extra oxygen atom in an interstitial position near the SiO₂/SiC(1-100) boundary (4H polytype), 1.8 Å into the 4H-SiC from interface 2, bonded to 1 C + 1 Si at charge +2, bonded to 3 Si at charge -2, Fermi level at the VBM of 4H-SiC, against O2 molecules / HISS (remark: one site in one model; includes a wider rearrangement of the stack; the defect moves or rebonds away from this site; not checked against measurements) / formation energy of the 0 charge state: -1.49 eV
F at the coincidence-site interface formed by Ru(0001) and 3C-SiC(111) with Si termination, area per solute 0.76 nm², supercell with 4:3 surface cells, rotation angle 30°, in-plane strains in SiC of 1.4% and 1.4% / DFT (PBEsol) (remark: the same calculation in r2SCAN missed its lab check; an idealized interface, with no sites tried inside the SiC; includes a transfer of charge that parted faces wouldn't have) / solute-induced change in the work of separation per solute atom in the Rice-Wang model, solute on the SiC side after fracture (negative = embrittling): -4.85 eV